Calculated properties

At the optB88-vdW//rev-vdW-DF2 level, H2 on O-precovered Ru(10-15) (11.8 O/nm²) (surface cell area 1.35 nm²) (remark: the same calculation in rev-vdW-DF2 missed its lab check on clean surfaces; the search may have missed a lower arrangement of the layer) shows a ΔE_ads (negative for stable adsorption) of -0.25 eV.
According to HSE06 on r2SCAN geometries, the 24 Zn atoms in amorphous In-Ga-Zn oxide (In:Ga:Zn = 1:3:2) (defect-free, quenched sample 7) (remark: such values missed their lab check; a learned potential made the glass) has an average absolute nuclear quadrupole coupling constant C_Q of ⁶⁷Zn across all sites of 24.1 MHz, a site-averaged magnitude of the ⁶⁷Zn NMR quadrupolar coupling C_Q (21 sites with 4 O in the first coordination shell) of 25.2 MHz and a site-averaged magnitude of the ⁶⁷Zn NMR quadrupolar coupling C_Q (3 sites with 5 O in the first coordination shell) of 16.8 MHz.
According to RPBE//r2SCAN+rVV10, the reaction AlH2* + F* → Al vacancy + AlH2F(g) at a top Al atom (originally bonded to 4 F and 2 O) on amorphous AlOF (in a rebuilt form of the surface, 1.39 nm² cell) (remark: not checked against measurements; a state may be metastable; one site of one small amorphous model) has an energy to desorb the etch product of 2.61 eV.
At the LAK on r2SCAN geometries level, a Zn atom (neighbours O at 1.96, 1.97, 2.06 and 2.31 Å; H at 1.73 Å; nearest metal Zn at 2.67 Å; 1.73 Å from the defect) at interstitial H (charge 0; as H on metal; nearest metals Zn at 1.7 Å, Zn at 1.7 Å, Zn at 2.6 Å, Zn at 2.8 Å and Zn at 2.9 Å) in In-Zn-O in the amorphous phase (In:Zn at. ratio 1:5) (remark: a learned potential made the glass; this form is never the stable one in HSE06) shows a Ns↑ − Ns↓ in the atom's PAW sphere of -0.006 electrons, a p component of the local spin magnetization in the PAW sphere of 0.009 electrons and an atomic d spin population ρd within the PAW radius of 0.049 electrons.